Computed values

## TaWS4 (P-3m1), As-for-S substitution (AsS) (site 4 of 4), 4.17% As
r²SCAN+D3(BJ) results
density of states N(E) averaged over approximately E_F ± 0.4 eV: 0.326 states/eV per atom

## Cs2CdPbBr6 (P4/mmm)
DFT (r2SCAN) results
excess enthalpy over a mechanical mixture of Pm-3m CsPbBr3 and Pm-3m CsCdBr3: 1.913 meV per atom

## zinc blende NbN(110) surface, 11.8 Å film
DFT (r2SCAN) results
workfunction: 4.3 eV
lab value: NbN (phase not stated): work function = 3.92 eV

## HfTeS2, Cl-for-Te substitution (ClTe) in a sheet, 25% Cl
RPBE results
density of states N(E) averaged over approximately E_F ± 0.4 eV: 0.158 states/eV per atom

## ordered Zn0.5Cd0.5Ge0.5Si0.5O3 (R3)
DFT (PBEsol) results
ρ: 6.084 g cm⁻³
mean NN distance: 1.869 Å
unit-cell parameter a: 4.961 Å
lattice constant c: 14.38 Å
avg. distance from Zn to its 3 NNs: 1.998 Å
avg. distance from Cd to its 3 NNs: 2.162 Å

## coloradoite (HgTe), (110) facet, 11.5 Å film
DFT (PBE) results
E_vac − E_VBM: 4.8 eV
lab value: HgTe (F-43m): ionisation energy = 5.5 eV (photoelectric threshold)

## PdNi5(001) surface (P2/m), 6.1 Å film
DFT (r2SCAN) results
workfunction: 4.8 eV

## BaMg4Si3 (P4/mmm)
DFT (PBE) results
density of states N(E) averaged over approximately E_F ± 0.4 eV: 0.172 states/eV per atom

## GdErV2O8 (I-4m2)
PET-OMat-S (machine-learned potential) results
VRH shear modulus G: 47.48 GPa
aggregate Young's modulus Y (VRH): 126.5 GPa
maximum zone-centre vibrational frequency of the computational cell: 866.8 1/cm
excess enthalpy over a mechanical mixture of I41/amd ErVO4 and I41/amd GdVO4: 3.537 meV per atom
Hill-averaged Poisson ratio: 0.332
polycrystalline P-wave velocity: 5.837 km s⁻¹

## corundum-type Ga2O3(0001) surface, 11.2 Å film
HSE06@PBE results
E_vac − E_VBM: 8.2 eV

## Al2O3, (100) film, about 12 Å thick
DFT (PBE) results
calculated minimum direct band gap: 4.392 eV

## VSn4S10 (C2/m), sheet, 1 layer
PBE+D3(BJ) results
remark: doubtful: the cell's symmetry or starting geometry may have kept it from a lower structure
mean NN distance: 2.512 Å

## CdCl2 (R-3m), sheet, 4 layers
PBE+D4 results
electron affinity (EA): 4.5 eV

## TiSiO4(010) surface (Cmmm), 9.5 Å film
LDA+U results
remark: doubtful: it includes the strain energy of another functional's geometry
surface energy per unit area: 1.7 J/m^2

## monoclinic InSe
PBE+D3(BJ) results
mean atomic volume: 26 Å³/atom

## ordered YSc0.5Ga0.5N2(11-20) surface (R3m), 8.2 Å film
DFT (PBEsol) results
E_vac − E_VBM: 3.2 eV

## ordered Al0.75In0.25P (P-43m), neutral interstitial P (P_i), 32-atom cell, from the pure elements
MACE-MPA-0 (machine-learned potential) results
formation energy E_f: 2.7 eV

## KCdSb(100) surface (P4/nmm), 11.9 Å film
SevenNet-l3i5 (machine-learned potential) results
surface energy per unit area: 0.2 J/m^2

## 2H-MoS2 (P63/mmc), neutral Mo vacancy, under +1% of biaxial strain in the (0001) plane, 24-atom cell, S-rich
MACE-MPA-0+D3(BJ) (machine-learned potential) results
formation energy E_f: 2.7 eV

## ordered W0.5Mo0.5SeTe (P-6m2), neutral Se on the Te site (SeTe), 24-atom cell
rev-vdW-DF2 results
mean outward displacement of first-shell atoms from the defect site: -0.040 Å
max. displacement of host atoms: 0.042 Å

## ordered Ga0.5Al0.5P0.75As0.25 (Pmm2)
PET-OMat-S (machine-learned potential) results
VRH shear modulus G: 45.74 GPa
aggregate Young's modulus Y (VRH): 113.9 GPa

## rock salt ScP, neutral H interstitial defect (H_i), 32-atom cell, Sc-rich
DFT (r2SCAN) results
remark: doubtful: it includes the strain energy of another functional's geometry
formation energy E_f: 0.8 eV

## SnS2 (Fd-3m), (001) surface, 5.3 Å film
PBE0@PBE results
calculated minimum direct band gap: 2.845 eV
lab value: bulk SnS2 (CdI2 type (C6), P-3m1): smallest direct gap = 2.88 eV (direct transition, optical absorption)

## zinc blende CuCl(110) surface (F-43m), 9.4 Å film
DFT (PBEsol) results
electron affinity (EA): 4.2 eV

## Na2CuO2(010) surface (Immm), 4.5 Å film
DFT (r2SCAN) results
workfunction: 2.8 eV

## PtInSn (Pmmn)
DFT (PBEsol) results
compression modulus: 107 GPa

## PbSe, sheet
HSE06@PBE results
calculated E_gap: 1.8 eV

## ordered W0.75Mo0.25Si2(010) surface (Cmmm), 11.8 Å film
MACE-MPA-0 (machine-learned potential) results
surface energy per unit area: 2.2 J/m^2

## ZrO2 (P4_2/nmc), neutral Li interstitial defect (Li_i), 24-atom cell, O-rich
MACE-MPA-0+D3(BJ) (machine-learned potential) results
formation energy E_f: 0.8 eV

## WMoS2Se2 (P3m1), neutral Se-on-Mo antisite, under -1.5% of biaxial strain in the (0001) plane, 24-atom cell, from the pure elements
PET-OMAD-S (machine-learned potential) results
remark: doubtful: it includes the strain energy of another functional's geometry
formation energy E_f: 5.9 eV

## bcc Fe(111) surface (Im-3m), 11.3 Å film
DFT (PBE) results
remark: doubtful: it includes the strain energy of another functional's geometry
surface energy per unit area: 2.8 J/m^2
lab value: Fe (α (bcc), Im-3m): mean surface energy = 2.2 J/m²

## CdZnO2 (P3m1), Mn substituting for Zn (site 2 of 3), 1 in 9
PW91 results
remark: doubtful: the moment doesn't fit the electron count, so bands are partly filled on this k-mesh
net magnetic moment of the simulation cell (spin only): 4.875 μ_B
largest atomic spin magnetic moment: 4.369 μ_B